[HSE06] diamond cubic silicon [Fd3̄m, cubic], technetium interstitial defect (Tcᵢ), charge 0, spin 1/2, about D2d symmetry, nucleus: Si with 4 Si at 2.36 Å, 6.08 Å from the atom with the most spin, mean of 8 alike (remark: sensitive to the k-mesh): net spin on the atom (in its Voronoi cell) = 0.004 electrons, net p spin on the atom (in its PAW sphere) = 0.002 electrons